First-principles data

crystal & symmetry & case & functional & traction at a rigid opening displacement of 1.05 Å [GPa] & traction at a rigid opening displacement of 1.4 Å [GPa] & traction at a rigid opening displacement of 1.9 Å [GPa] & traction at a rigid opening displacement of 2.6 Å [GPa] & traction at a rigid opening displacement of 3.6 Å [GPa] \\
\hline
SiC & P6₃mc, hexagonal & cleavage on the (0001) plane, 6H polytype, cut between atomic planes 1.89 Å apart, with Si outermost on one side and C on the other & r2SCAN & 45.2 & 24.4 & 8.64 & 2.53 & 0.51 \\